{"compound": "InGaZnO4 (IGZO)", "space_group": "P2/m", "system": "complex of H in an interstitial position and a vacant Zn site, Ga and Zn ordered in rows, charge -1, Cs symmetry, local vibrational mode: the highest of 3, mainly a stretch of O-H", "method": "r2SCAN meta-GGA", "1D anharmonic fundamental frequency along this mode [1/cm]": 3344, "anharmonic v = 0 → 2 transition wavenumber [1/cm]": 6495, "anharmonic fundamental wavenumber with deuterium substituted for hydrogen [1/cm]": 2472, "anharmonicity-corrected H/D isotopic wavenumber ratio": 1.353, "percentage change in wavenumber from harmonic to anharmonic [%]": -5.3}
{"compound": "gas-phase ion-pair formation e⁻ + AlCl(OMe) → Al(OMe)⁺ + Cl⁻ + e⁻", "method": "PBE0-D3(BJ)//ωB97X-D3(BJ)", "remark": "not checked against measurements", "0 K thermochemical limit for the reaction [eV]": 8.22}
{"compound": "monoclinic hafnium oxide", "space_group": "P2_1/c", "system": "Sr replacing Hf, net spin moment: 0 μB for charge 0, 1 μB for charge -1, metastable defect configuration for charge -1", "method": "r2SCAN meta-GGA", "remark": "one charge is never the lowest (negative U)", "configuration coordinate displacement ΔQ for the 0/-1 transition [amu^½ Å]": 8.73, "max. atomic displacement, 0/-1 [Å]": 1.60}
{"compound": "short-circuited Ru(0001)/Pca2_1-Hf0.5Zr0.5O2(111)/Ru(0001) heterostructure", "system": "6 cation planes thick, ordered alloy, hcp Ru strained to fit the film, abrupt single-domain model, polarization counted from cubic fluorite, with 1/2 O added and 1/2 H added for each outermost cation at its top interface, polarized toward the top interface", "method": "LDA on r2SCAN+rVV10 geometries", "remark": "not checked against measurements; the film became distorted at an interface", "out-of-plane electric field E_z inside the film (negative if antiparallel to P) [MV/cm]": 3.8}
{"compound": "a free-standing (001) film of 8 cation layers cut from tetragonal (P42/nmc) ZrO2", "system": "indexed on a 3.6 × 3.6 × 5.2 Å cell, with 2 × (O replaced by 2 F) on each face per 26 Å² cell", "method": "LDA on r2SCAN+rVV10 geometries", "remark": "not checked against measurements", "E(parent bulk) − E(monoclinic P21/c bulk) [meV per cation]": 54.7}
{"compound": "CHCC* dissociation to CCC* + H* at the (10-15) surface of ruthenium", "method": "r2SCAN+rVV10//rev-vdW-DF2", "remark": "not checked against measurements", "Δ_rE for separately adsorbed species [eV]": 0.29}
{"compound": "porous organosilicate glass (SiCOH) with a CH3:Si ratio of 2:3 (Si27C18O45H54 model)", "system": "reaction Si-CH3 + H2O → Si-OH + CH4 of one molecule with one Si-CH3 bond, single typical site: bond length 1.84 Å, Si under attack with 3 O and 1 C neighbors, departing C with 3 H and 1 Si neighbors and angles to the bond of 110°, 111° and 111°", "method": "r2SCAN+rVV10", "remark": "the glass is a bond-switching model", "theoretical band gap at Γ of the host cell before the molecule is added [eV]": 6.22, "theoretical zone-center band gap of the supercell with the intact molecule next to the reaction site [eV]": 5.85, "theoretical E_g (Γ point, TS) [eV]": 5.84, "theoretical Γ-point electronic gap of the cell in the reaction's final state [eV]": 6.24}
{"compound": "α-cristobalite SiO2(101) surface with 4.9 single silanol groups per nm²", "system": "Mo atom (in ClH3MoO3; bonded to 3 O and Cl, and to 2 O of the surface) of the adsorbed product of the step O-MoCl2(OH)2* + H2O → O-MoCl(OH)3* + HCl (earlier: MoCl5 binds at O-H and loses Cl as HCl, then H2O replaces the grafted group's Cl with OH, releasing HCl (twice)), coverage = 0.61/nm2", "method": "HSE06 ΔSCF on r2SCAN+rVV10 geometries", "remark": "not checked against measurements; the product may have lower forms; about the mean of a spin-split line; functionals disagree widely; less sure for a transition metal in a compound", "core-level Mo 3d5/2 binding-energy shift (relative to Mo bonded to 6 C in gaseous hexacarbonylmolybdenum) [eV]": 3.98}
{"compound": "α-alumina", "space_group": "R-3c", "system": "P replacing O, q = 0, S = 1/2, approximately C2 symmetry", "method": "r2SCAN on HSE06 geometries", "integrated spin density summed over all Al sites [electrons]": 0.10, "integrated spin density summed over all O sites [electrons]": 0.27, "integrated spin density summed over all P sites [electrons]": 0.63}
{"compound": "diamond cubic silicon", "space_group": "Fd-3m", "system": "complex of a Si vacancy and a substitutional As impurity, charge 0, spin 1/2, about Cs symmetry, nucleus: Si with 4 Si at 2.36 Å, 5.91 Å from the atom with the most spin", "method": "DD-PBE0 on HSE06 geometries", "atomic spin population (Voronoi partitioning) [electrons]": 0.016}
{"compound": "AlN(0001), with NH2 on three in four of the top Al atoms and NH3 on the rest", "system": "HfI4 adsorbed, 1.00 nm² cell, gas at 10 Pa", "method": "transition-state theory on r2SCAN+rVV10", "remark": "not checked against measurements; the polar slab has an unscreened field", "log10 of the equilibrium fractional coverage by the intact molecule at 250 °C, ignoring reactions": -0.5}
{"compound": "the reaction HCN* → CN* + H* on Al/Sc-terminated Al3Sc(111)", "method": "RPBE//rev-vdW-DF2", "remark": "not checked against measurements; the surface itself rearranges", "Δ_rE for separately adsorbed species [eV]": 0.12}
{"compound": "unsaturated bond on a C atom bonded to three Si atoms, close to the interface of SiO2 on 4H-SiC(11-20)", "system": "0.8 Å into the 4H-SiC from interface 2, total charge 0, reaction: C• + H2 → C-H + H", "method": "r2SCAN + transition-state theory with a kT/h prefactor", "remark": "one path at one site in one model; the same calculation in HSE06 missed its lab check", "log₁₀ of the forward reaction rate (s⁻¹) including zero-point energy at 125 °C": 2.4, "log₁₀ of the forward reaction rate (s⁻¹) including zero-point energy at 400 °C": 6.9, "common logarithm of the zero-point-corrected back-reaction rate in s⁻¹ at 125 °C": 6.3, "common logarithm of the zero-point-corrected back-reaction rate in s⁻¹ at 400 °C": 9.2}
{"compound": "zinc-blende Ge0.5Si0.5", "space_group": "F-43m", "system": "Sn replacing Si, ordered approximant, zero net defect charge", "method": "PBEsol (partly with r2SCAN force constants) + T-matrix and Boltzmann transport", "remark": "the same calculation in r2SCAN missed its lab check; the real, disordered material conducts heat much less well", "phonon thermal conductivity at 300 K and a defect density of 1 × 10¹⁷ cm⁻³ [W/m-K]": 108, "κ_lat(300 K) at a defect concentration of 1×10¹⁸ cm⁻³ [W/m-K]": 103, "300 K lattice thermal conductivity at a defect density of 1E19 cm-3 [W/m-K]": 83.0, "lattice contribution to the thermal conductivity at 300 K with 1 × 10²⁰ defects per cm³ [W/m-K]": 48.6, "κ_L at 300 K with 1 × 10²¹ defects/cm³ [W/m-K]": 20.1}
{"compound": "In2O3 in the amorphous phase", "system": "O atom (bonded to 3 In; 1.71 Å from the defect) at interstitial H (charge +1; as a hydroxyl; nearest metals In at 2.4 Å, In at 2.4 Å, In at 2.8 Å, In at 2.9 Å and In at 3.3 Å)", "method": "r2SCAN meta-GGA", "remark": "such values missed their lab check; a learned potential made the glass", "electric quadrupole coupling constant C_Q of the O-17 nucleus [MHz]": 3.94, "asymmetry η_Q of the quadrupole coupling tensor": 0.36}
{"compound": "gas-phase ion-pair formation e⁻ + Mg(NH2)(NEt2) → Mg(NH2)⁻ + NEt2⁺ (rearranged) + e⁻", "method": "B2GP-PLYP-D3(BJ)//ωB97X-D3(BJ)", "remark": "not checked against measurements", "0 K thermochemical limit for the reaction [eV]": 7.15}
{"compound": "Cu (111), bare", "system": "reaction [C4H9S]* + Hf(NEtMe)4 → NEtMe* + [C4H9S]Hf(NEtMe)3* (Hf(NEtMe)4 = tetrakis(ethylmethylamido)hafnium) at a full inhibitor layer of butanethiol (bound by BuSH → C4H9S* + ½ H2; 6.1 per nm²), in-plane cell area 1.48 nm²", "method": "optB88-vdW//r2SCAN+rVV10", "remark": "not checked against measurements; a product has no bond to the surface, and might desorb; a surface atom is drawn up, over an unknown barrier; the separated products may be too high", "net reaction energy with reactants and products at infinite separation [eV]": 3.68}
{"compound": "gas-phase dissociative ionization e⁻ + AlH(OMe) → AlH⁺ + OCH3 + 2 e⁻", "method": "PBE0-D3(BJ)//ωB97X-D3(BJ)", "remark": "not checked against measurements", "0 K thermochemical limit for the reaction [eV]": 11.51}
{"compound": "7 at.% F-doped silica glass (SiOF) modeled as Si36F8O68", "system": "reaction Si-O + NH3 → Si-NH2 + H-O of one molecule with one Si-O bond, one site chosen for a low TS energy: bond length 1.61 Å, Si under attack bound to 1 F and 3 O, departing O bound to 2 Si, ∠Si–O–Si = 135°", "method": "r2SCAN+rVV10", "remark": "this method missed its lab check on reaction energies; the glass is a bond-switching model", "Gibbs energy of reaction Δ_rG (25 °C, all partial pressures 1 bar) [eV]": 0.64, "Gibbs energy of reaction Δ_rG (400 °C, all partial pressures 1 bar) [eV]": 1.21, "Gibbs energy of reaction Δ_rG (900 °C, all partial pressures 1 bar) [eV]": 1.91}
{"compound": "3C-silicon carbide", "space_group": "F-43m", "system": "O replacing C, 3C polytype, charge +1, spin 1/2, about Td symmetry, nucleus: C with 4 Si at 1.88 to 1.89 Å, 3.5 Å from the atom with the most spin, mean of 12 alike", "method": "HSE06 hybrid DFT", "remark": "the cell is far too small for this state", "¹³C hyperfine A-tensor eigenvalue closest to zero [MHz]": 1.43, "principal ¹³C hyperfine coupling constant of intermediate magnitude [MHz]": 1.58, "A(¹³C) principal value (largest in magnitude) [MHz]": 1.61, "part of the ¹³C hyperfine constant a_iso due to core-electron spin polarization [MHz]": 0.29}
{"compound": "gas-phase dissociative ionization e⁻ + PCl2(NEtMe) → PCl(NEtMe) + Cl⁺ + 2 e⁻", "method": "ωB97M-V//ωB97X-D3(BJ)", "remark": "not checked against measurements", "0 K thermochemical limit for the reaction [eV]": 16.55}
{"compound": "gas-phase reaction Zr(nPr)(OMe)3 → Zr(OMe)3 + nPr", "method": "ωB97M-V//PBE0-D3(BJ)", "remark": "not checked against measurements", "bond dissociation enthalpy at 298 K [kJ/mol]": 279.0, "Gibbs free energy of reaction at 298 K and 1 bar [kJ/mol]": 221, "Gibbs free energy of reaction at 500 K and 1 bar [kJ/mol]": 180, "Gibbs free energy of reaction at 700 K and 1 bar [kJ/mol]": 138}
{"compound": "gaseous AlF2Br", "system": "name: bromodifluoroaluminium", "method": "binary-encounter-Bethe (BEB) theory on Hartree-Fock orbitals with an ωB97M-V threshold", "remark": "not checked against measurements", "total electron-impact ionization cross section Q_ion(12 eV) [Å²]": 0.0301, "total electron-impact ionization cross section Q_ion(15 eV) [Å²]": 0.728, "total electron-impact ionization cross section Q_ion(20 eV) [Å²]": 2.19, "total electron-impact ionization cross section Q_ion(30 eV) [Å²]": 4.66, "total electron-impact ionization cross section Q_ion(50 eV) [Å²]": 6.81, "total electron-impact ionization cross section Q_ion(70 eV) [Å²]": 7.41}
{"compound": "diamond-cubic Ge", "space_group": "Fd-3m", "system": "vacancy of Ge, at the measured lattice, charge -2, spin 1, about C3v symmetry, nucleus: Ge with 4 Ge at 2.45 to 2.47 Å, 4.27 Å from the atom with the most spin, mean of 6 alike", "method": "r2SCAN on HSE06 geometries", "remark": "the ground state is unsure; probably depends on the cell's size; sensitive to the k-mesh", "atomic spin population (Voronoi partitioning) [electrons]": 0.035}